We ran LAK on interstitial-type Cl defect in an electrode/dielectric/electrode stack of Mo(110) and amorphous Al₂O₃ (2.6 Å from the terminating plane of the electrode at interface 1, density per area 8.9×10¹³ cm⁻²) (remark: one site in one model; not checked against measurements) and found that its formation energy with the electron reservoir at the electrode Fermi level and Cl₂ molecules as the atomic reservoir is -1.57 eV.

When F on O's site in a stack of amorphous HfO₂ between TiN(001) electrodes with 5.2 more O per nm² (interface 1, a-HfO₂ side, 5.2 Å from the electrode's surface plane, site bonded to 3 Hf, 8.6×10¹³ /cm²) is calculated with hybrid DFT (HSE06) (remark: one site in one model; not checked against measurements), the defect formation energy at the electrode Fermi level, referenced to F₂ and O₂ molecules is -0.99 eV.

We ran LAK on a vacancy on an O site in a stack of amorphous HfO₂ with TaN(001) electrodes on both sides (interface 1, a-HfO₂ side, 3.8 Å from the electrode's surface plane, site bonded to 3 Hf, 8.0×10¹³ /cm²) (remark: one site in one model; not checked against measurements) and found that its formation energy with the electron reservoir at the electrode Fermi level and O₂ molecules as the atomic reservoir is 5.97 eV, its gettering energy of this site's O into interior interstitial sites of the electrode (negative = favorable) is 4.86 eV, its energy to transfer this site's O onto an already vacant N site of the electrode (negative if energetically favourable) is 4.57 eV and its interface segregation energy of O from this site, nearer interface (negative if favourable) is 0.69 eV.

When interstitial F in a stack of monoclinic HfO2(010) between Pt(111) electrodes (1.9 Å from the electrode's outer plane at interface 1, 9.4×10¹³ per cm²) is calculated with LAK (remark: one site in one model; run without spin; not checked against measurements), the formation energy with the electron reservoir at the electrode Fermi level and F₂ molecules as the atomic reservoir is -3.37 eV.

We ran DFT (r2SCAN) on O-vacancy defect in a sandwich of Pt(111), amorphous ZrO₂ and Pt(111) (site coordinated to 1 Pt and 3 Zr, 2.1 Å from the electrode's surface plane at interface 2, 9.9×10¹³ cm⁻²) (remark: one site in one model; includes a wider rearrangement of the stack; not checked against measurements) and found that its formation energy with the electron reservoir at the electrode Fermi level and O₂ molecules as the atomic reservoir is 2.59 eV, its gettering energy of this site's O into interior interstitial sites of the electrode (negative = favorable) is 3.50 eV and its interface segregation energy of O from this site, nearer interface (negative if favourable) is 1.30 eV.

We ran LAK on Al at Zr's lattice site in an m-ZrO₂(010) stack between TiN(001) electrodes (N = 9.2×10¹³ cm⁻², m-ZrO₂ site coordinated to 7 O, 10.7 Å from the electrode's outermost plane at interface 2) (remark: one site in one model; includes a wider rearrangement of the stack; not checked against measurements) and found that its formation enthalpy at the electrode's Fermi energy, relative to fcc Al and hcp Zr metals is 1.34 eV.

We ran DFT (PBEsol) on N_i in the W(110)-electrode/amorphous Al₂O₃/W(110)-electrode stack with 6.2 nm⁻² of excess O (1.3 Å from the terminating plane of the electrode at interface 1, density per area 8.8×10¹³ cm⁻²) (remark: one site in one model; the defect moves or rebonds away from this site; includes a wider rearrangement of the stack; not checked against measurements) and found that its formation energy with the electron reservoir at the electrode Fermi level and N₂ molecules as the atomic reservoir is -2.22 eV.

We ran DFT (PBEsol) on O on N's site in a stack of orthorhombic Hf0.5Zr0.5O2 between TiN(111) electrodes with 5.6 more O per nm² (1.1 Å deep in the electrode from interface 1, site with 6 Ti nearest neighbours, areal density 6.3×10¹³ cm⁻²) (remark: one site in one model; not checked against measurements) and found that its defect formation energy at the electrode Fermi level, referenced to O₂ and N₂ molecules is -1.18 eV.

We ran hybrid DFT (HSE06) on H_i in the Mo(110)-electrode/amorphous SiO₂/Mo(110)-electrode stack with 1.8 nm⁻² of excess O (7.1 Å off the electrode's outermost plane at interface 1, located in a-SiO₂, 8.9×10¹³ per cm²) (remark: one site in one model; includes a wider rearrangement of the stack; only one void was searched; not checked against measurements) and found that its formation energy with the electron reservoir at the electrode Fermi level and H₂ molecules as the atomic reservoir is 1.09 eV.

We ran hybrid DFT (HSE06) on oxygen vacancy in TiN(001)/a-Al₂O₃/TiN(001) stack (+5.2 O/nm²) (interface 1, a-Al₂O₃ side, 7.6 Å from the electrode's surface plane, site bonded to 3 Al, 8.6×10¹³ /cm²) (remark: one site in one model; includes another atom's leaving its site; includes a wider rearrangement of the stack; a lone defect's would differ; not checked against measurements) and found that its formation energy with the electron reservoir at the electrode Fermi level and O₂ molecules as the atomic reservoir is 3.38 eV, its gettering energy of this site's O into interior interstitial sites of the electrode (negative = favorable) is 5.11 eV, its energy to transfer this site's O onto an already vacant N site of the electrode (negative if energetically favourable) is -1.08 eV and its interface segregation energy of O from this site, nearer interface (negative if favourable) is 1.37 eV.

When La on Hf's site in a stack of monoclinic HfO2(001) between Ti3AlC(001) electrodes (5.3 Å from the electrode's outer plane at interface 1, in the monoclinic HfO2, at a site bonded to 7 O, 7.5×10¹³ per cm²) is calculated with DFT (r2SCAN) (remark: one site in one model; not checked against measurements), the defect formation energy with E_F fixed at the electrode's Fermi level and bulk dhcp La and hcp Hf as reservoirs is 0.14 eV.

We ran hybrid DFT (HSE06) on N on O's site in a stack of amorphous SiO2 between Ru(0001) electrodes with 1.1 more O per nm² (4.4 Å from the electrode's outer plane at interface 1, in the amorphous SiO2, at a site bonded to 2 Si, 10.5×10¹³ per cm²) (remark: one site in one model; includes a false magnetism of the electrode; far spins add noise; not checked against measurements) and found that its defect formation energy at the electrode Fermi level, referenced to N₂ and O₂ molecules is 5.10 eV.

We ran hybrid DFT (HSE06) on Ru on Al's site in a stack of amorphous Al2O3 between Ru(0001) electrodes (site coordinated to 3 O and 2 Ru, 2.0 Å from the electrode's surface plane at interface 1, 10.5×10¹³ cm⁻²) (remark: one site in one model; includes a false magnetism of the electrode; far spins add noise; a hybrid's energy for a metal is a doubtful reference; not checked against measurements) and found that its formation energy at the electrode's Fermi level (against hcp Ru and fcc Al) is 4.63 eV.

When W on Hf's site in a stack of orthorhombic Hf0.5Zr0.5O2 between W(001) electrodes (1.7 Å off the electrode's outermost plane at interface 1, site: 6 O, 7.5×10¹³ per cm²) is calculated with DFT (r2SCAN) (remark: one site in one model; the defect moves or rebonds away from this site; includes another atom's leaving its site; not checked against measurements), the formation energy at the electrode's Fermi level (against bcc W and hcp Hf) is 2.61 eV.

When Al on Hf's site in a stack of monoclinic HfO2(010) between W(110) electrodes with 5.6 more O per nm² (10.6 Å from the electrode's outer plane at interface 2, in the monoclinic HfO2, at a site bonded to 7 O, 9.4×10¹³ per cm²) is calculated with LAK (remark: one site in one model; includes a wider rearrangement of the stack; not checked against measurements), the formation enthalpy at the electrode's Fermi energy, relative to fcc Al and hcp Hf metals is 2.34 eV.

When interstitial O in a stack of monoclinic HfO2(010) between Mo(110) electrodes with 5.6 more O per nm² (in HfO₂ (monoclinic), d = 6.4 Å from the outer electrode plane at interface 1, 9.4x10^13 cm^-2) is calculated with LAK (remark: one site in one model; the defect moves or rebonds away from this site; includes a wider rearrangement of the stack; a lone defect's would differ; only one void was searched; not checked against measurements), the formation energy with the electron reservoir at the electrode Fermi level and O₂ molecules as the atomic reservoir is -2.09 eV.